First-principles data

Q: What does HSE06 give for Sc3SbGa4O12 (P2) (remark: doubtful: the cell and its end members may not have kept one structure)?
A: The energy of mixing from ScGaO3 and SbGaO3 in the Pcca structure is 9.539 meV/atom.